## Fe6Ni5Pt (Cmmm)
DFT-r2SCAN results
average Bader volume per Fe atom: 10.6 Å³
average Bader volume per Ni atom: 11.7 Å³
average Bader volume per Pt atom: 17.8 Å³

## ScHfNi2Al4 (Amm2)
DFT-r2SCAN results
ρλ product along the least favorable axis: 81.2 ×10⁻¹⁶ Ω m²

## SnS (P2_12_12_1)
r2SCAN+rVV10 results
tin 5s occupation number per atom: 1.8
occupied Sn 5s band center relative to the valence band maximum: -5.43 eV
tin 5p occupation number per atom: 1.8
sulfur 3p occupation number per atom: 4.6
occupied S 3p band center relative to the valence band maximum: -2.89 eV

## ErCo6Ge6 (P6/mmm)
DFT-r2SCAN results
mean net atomic charge of Er from Bader analysis: 1.56 e
mean net atomic charge of Co from Bader analysis: -0.15 e
mean net atomic charge of Ge from Bader analysis: -0.11 e

## hcp Ar
r2SCAN+rVV10 results
E_f: -0.1 eV atom⁻¹

## KInSnCl4 (I4mm)
r2SCAN+rVV10 results
mean atomic volume: 33 Å3/atom

## BaPdRhO6 (P312)
DFT-r2SCAN results
CBM effective mass: 14.00 m0

## Pd3PtCu12 (P4/mmm)
DFT-r2SCAN results
reflectivity (450 nm): 55 %
reflectivity (550 nm): 62 %
reflectivity (633 nm): 67 %
reflectivity (650 nm): 67 %

## NbFe2B4 (Immm)
DFT-r2SCAN results
average Bader volume per Nb atom: 10.6 Å³
average Bader volume per Fe atom: 9.4 Å³
average Bader volume per B atom: 7.8 Å³

## K2PdBrCl3 (Amm2)
r2SCAN+rVV10 results
average Bader volume per K atom: 20.5 Å³
average Bader volume per Pd atom: 21.5 Å³
average Bader volume per Br atom: 36.5 Å³
average Bader volume per Cl atom: 30.8 Å³

## CaIrGaSn (C2/m)
DFT-r2SCAN results
interband part of Im ε(ω) at a photon energy of 3 eV: 11
interband part of Im ε(ω) at a photon energy of 5 eV: 7.1

## brownmillerite-type Sr2MnGaO5
r2SCAN+U results
Sr-site Vzz: -4.08 ×10²¹ V/m²
ηQ(Sr): 0.71
size of the Sr NMR quadrupolar coupling CQ: 30.1 MHz
highest NQR transition frequency for Sr: 4.80 MHz
Mn-site Vzz: -0.73 ×10²¹ V/m²
ηQ(Mn): 0.07

## Y2InGa2 (P4/mbm)
DFT-r2SCAN results
yttrium 4d occupation number per atom: 2.0
occupied Y 4d band centre relative to EF: -1.88 eV
indium 5s occupation number per atom: 1.0
occupied In 5s band centre relative to EF: -5.99 eV
indium 5p occupation number per atom: 2.2
occupied In 5p band centre relative to EF: -2.63 eV

## MnNiSi2 (P2_1)
DFT-r2SCAN results
d ln M/d ln V: 2.91
bulk modulus B: 184 GPa

## La2SnSi2 (Cmmm)
DFT-r2SCAN results
spectral extent of optical hyperbolicity: 0.00 eV
average interband ε₂ between 800 and 2500 nm: 29

## Li2InSbBr6 (R-3)
r2SCAN+rVV10 shifted to the HSE06 gap results
refractive index n (λ → ∞): 2.19
high-frequency dielectric constant ε∞: 4.78
refractive index at a wavelength of 589 nm: 2.39
birefringence in the long-wavelength limit: 0.054
birefringence value (Δn) at λ = 589 nm: 0.078
photon energy hν at the 1 per micron onset of direct absorption: 2.55 eV

## ZrPdGa2 (Cmcm)
DFT-r2SCAN results
real part of the dielectric function at 633 nm: 3.7
imaginary dielectric function ε2(633 nm): 20

## Ni2PdTe6 (P-31m)
r2SCAN+rVV10 results
reflectivity (450 nm): 63 %
reflectivity (550 nm): 71 %
reflectivity (633 nm): 70 %
reflectivity (650 nm): 70 %

## Sc5SbSe4 (Immm)
DFT-r2SCAN results
mean net atomic charge of Sc from Bader analysis: 1.58 e
mean net atomic charge of Sb from Bader analysis: -1.69 e
mean net atomic charge of Se from Bader analysis: -1.56 e

## TiMoGaC (P-6m2)
DFT-r2SCAN results
titanium 3d occupation number per atom: 2.8
occupied Ti 3d band centre relative to EF: -2.79 eV
molybdenum 4d occupation number per atom: 5.1
occupied Mo 4d band centre relative to EF: -3.40 eV
gallium 4s occupation number per atom: 1.2
occupied Ga 4s band centre relative to EF: -6.54 eV

## ZrRu2Si2 (I4/mmm)
DFT-r2SCAN results
real part of the dielectric function at 633 nm: 4.9
imaginary dielectric function ε2(633 nm): 13

## C8H12N6O7 (P2_1)
DFT-r2SCAN results
electronic band gap at the r2SCAN level without SOC: 2.26 eV

## BaNiSi (Cmce)
DFT-r2SCAN results
spectral extent of optical hyperbolicity: 0.00 eV
average interband ε₂ between 800 and 2500 nm: 18

## SrZnZr2N4 (Cmcm)
DFT-r2SCAN results
DOS effective mass md* of the conduction band: 0.69 m0
effective DOS Nc (T = 300 K): 1.4e+19 cm^-3
energy separation to the next conduction band: 0.19 eV
hole effective mass mp*: 1.4 m0
DOS effective mass m*_DOS (holes): 1.7 m0
effective density of states for holes at T = 300 K: 5.6e+19 cm^-3

## Rb2NaYbF6 (R-3)
r2SCAN shifted to the HSE06 gap results
photon energy hν at the 1 per micron onset of direct absorption: 8.99 eV
calculated absorption onset relative to the band gap: 2.21 eV
photon energy hν at the 10 per micron onset of direct absorption: 10.43 eV
direct absorption coefficient at 589 nm: 0.00 per μm
photovoltaic efficiency limit of a 0.5 μm film from direct optical transitions: 0.0 %

## TiIrS4 (P2/m)
r2SCAN+rVV10 results
bulk modulus B0: 48 GPa

## Zr2Ge (I4/mmm)
DFT-r2SCAN results
mean net atomic charge of Zr from Bader analysis: 0.96 e
mean net atomic charge of Ge from Bader analysis: -1.92 e

## RbNaTeF6 (P312)
r2SCAN shifted to the HSE06 gap results
refractive index n (λ → ∞): 1.51
high-frequency dielectric constant ε∞: 2.28
refractive index at a wavelength of 589 nm: 1.54
birefringence in the long-wavelength limit: 0.010
birefringence value (Δn) at λ = 589 nm: 0.009
constringence: 29

## RhIr2Zn (C2/m)
DFT-r2SCAN results
abs. cross section per particle volume (small sphere in water, 400–700 nm): 11 μm²/μm³
abs. cross section per particle volume (small sphere in water, 700–1350 nm): 2.3 μm²/μm³

## KMn2InCl8 (C2/m)
DFT-HSE06 results
calculated electronic band gap: 3.8 eV

## RhAu8 (I4/mmm)
DFT-r2SCAN results
color coordinate L*: 83
a* (CIELAB colour): 3
yellowness (b*): 6
colour coordinate C* (CIELAB): 7

## Rb4SnSiSe6 (P1)
r2SCAN+rVV10 results
nearest-neighbour bond length d(Si–Se): 2.23 angstrom
nearest-neighbour bond length d(Sn–Se): 2.46 angstrom
nearest-neighbour bond length d(Rb–Se): 3.34 angstrom